First-principles data

| crystal | symmetry | method | hole mass (harmonic mean over directions) [m_e] | shear modulus (Hill average) [GPa] | Young's modulus (Hill average) [GPa] | Poisson's ratio (Hill average) | longitudinal speed of sound in a polycrystal [km/s] |
|---|---|---|---|---|---|---|---|
| InBiSe$_{3}$ | Pnma, orthorhombic | DFT-PBEsol | 0.853 | 12.76 | 34.12 | 0.337 | 2.744 |